DFT results

Compound & Symmetry & System & Theory & Remark & Result & measured \\
\hline
(10-10)-oriented PtNiTe2 surface & #164 & 14.5 Å thick film & optB88-vdW & - & E_vac − E_F 4.76 eV & - \\
CdZn2TeSe2 & #156 & - & GGA-PBE & - & E_f -0.58 eV atom⁻¹ & - \\
CdMnBr2Cl2 & - & sheet & WC & - & VBM depth below vacuum 6.09 eV & - \\
Ba3Hf2TiO9 & #164 & neutral vacancy on the Ba sublattice (V(Ba)) (site 2 of 2), 30 atoms/cell & GGA-PBEsol & doubtful: the moment doesn't fit the electron count, so bands are partly filled on this k-mesh & net magnetic moment of the simulation cell (spin only) 1.375 μ_B; highest spin magnetic moment among all atomic sites 0.137 μ_B & - \\
MnVO4 & Cmmm & (100) surface, 6.3 Å film & GGA-PBEsol & - & E_surf 0.64 J/m^2 & - \\
HfZrS3Se & #156 & neutral vacancy on the S sublattice (V(S)) (site 2 of 3), 24-atom cell, chemical potentials of the pure elements & PBE+D3(BJ) & - & defect formation energy 4.34 eV & - \\
(10-10)-oriented wurtzite GaN surface & - & 5.5 Å thick film & HSE06@PBE & - & VBM depth below vacuum 6.59 eV & GaN (P63mc): ionisation energy = 7.5 eV (p-type; sum of electron affinity and band gap) \\
(1 1 0)-oriented chalcopyrite CuInTe2 surface & - & 8.9 Å thick film & r²SCAN & - & EA 3.83 eV & - \\
anti-Ruddlesden-Popper Sr4Sb2O & #139 & Bi-for-Sr substitution (Bi(Sr)) (14-fold site), 5% Bi-doped & GGA-PBE & - & net magnetic moment of the simulation cell (spin only) 0.965 μ_B; highest spin magnetic moment among all atomic sites 0.461 μ_B & - \\
CuSb2GaTe5 & #156 & I-for-Te substitution (I(Te)) (site 5 of 5), 1 out of 20 & LDA & - & density of electronic states g(E) within roughly 0.4 eV on either side of the Fermi level 0.333 states/eV per atom & - \\
SnSe2 & - & Zr-for-Sn substitution (Zr(Sn)) in a sheet, 1 out of 12 & HSE & - & VBM depth below vacuum 6.51 eV & - \\
rock-salt SnTe & Fm-3m & Ge substituting for Sn, 1 in 16 & r²SCAN & doubtful: the cells may differ in a second way, such as a distortion that only some of them made, so their differences needn't come from the stated change & lattice constant a 6.393 angstrom; average bond length at the dopant site (6 nearest neighbors) 3.152 angstrom; ΔV_atom/V_atom 1.017 % & - \\
Al2SeS & R3m & sheet, 4 layers & PBE+D3(BJ) & doubtful & EA 4.06 eV & - \\
elpasolite Rb2NaScF6 & - & - & HSE & - & computed bandgap 9.35 eV & - \\
TiTaSi2 & #187 & - & GGA-PBE & doubtful: it includes the strain energy of another functional's geometry & E_f -0.38 eV atom⁻¹ & - \\
Al2GaBNP3 & #38 & neutral native B interstitial (B(i)), 32 atoms/cell & GGA-PBEsol & - & largest host-atom relaxation distance 0.771 angstrom & - \\
(1 0 0)-oriented PtNiSi2 surface & #31 & 10.5 Å thick film & GGA-PBE & - & E_surf 1.64 J/m^2 & - \\
CdSn5O6 & Pmm2 & neutral O vacancy (site 4 of 4), 24-atom cell & rVV10 & - & density of electronic states g(E) within roughly 0.4 eV on either side of the Fermi level 0.139 states/eV per atom & - \\
(1 0 0)-oriented Cd2ZnS2Se surface & #44 & 6.1 Å thick film & GGA-PBEsol & - & E_surf 0.45 J/m^2 & - \\
GaGe8Si3 & #1 & two solute atoms far from each other & optB86b-vdW & - & computed gap between the highest occupied and lowest unoccupied levels 0.000 eV & - \\
(11-20)-oriented IrCoSi4 surface & #166 & 7.8 Å thick film & MACE-MPA-0 (machine-learned potential) & - & E_surf 1.52 J/m^2 & - \\
B4N3P & #8 & Si-for-N substitution (Si(N)) (site 2 of 3), 1 out of 12 & GGA-PBE & - & substitution energy E_sub 4.63 eV & - \\
YGaAlN3 & Cc & Sn substituting for Ga, 25% Sn & GGA-PBE & - & computed largest energy gap near the Fermi level 2.243 eV; computed gap between the highest occupied and lowest unoccupied levels 0.000 eV & - \\
(0 1 0)-oriented alpha-PbO2-type GeO2 surface & - & 13.5 Å thick film & WC & - & EA 6.50 eV & - \\